Computed values

Q: What does GGA-PBEsol give for ordered Mg₀.₄Cd₀.₆Se₀.₆Te₀.₄ in #160?
A: The E_f is -0.70 eV atom⁻¹.

Q: What does LDA give for NiZr₂Si₂ in #12 (remark: doubtful: it includes the strain energy of another functional's geometry)?
A: The E_f is -0.96 eV atom⁻¹.

Task: estimate the r2SCAN+D3(BJ)-ATM result for ZnRu₅Nb₄ in #123.
Answer: E_f -0.29 eV atom⁻¹

Task: estimate the PET-OMat-S (machine-learned potential) result for AlAg₃Au₄ in #123.
Answer: E_f -0.16 eV atom⁻¹